Compound & Symmetry & Case & Functional & Remark & ¹⁹³Ir isotropic hyperfine coupling constant A$_{iso}$ [MHz] \\
\hline
β-gallia & C2/m, No. 12 & substitutional Ir impurity at the Ga site (IrGa), charge +1, spin 1/2, on the Ga site with 6 O at a mean 2.00 Å, about Cs symmetry, nucleus: Ir with 6 O at 1.95 to 2.04 Å, part of the defect and with the most spin & DD-PBE0 on HSE06 geometries & transition-metal guests' couplings missed their lab check; much of the isotropic part may be the PAW potential's error; the PAW potential made test molecules' isotropic parts too large; the orbital term is left out, and may be large; the isotropic part lacks core polarization & -77.8 \\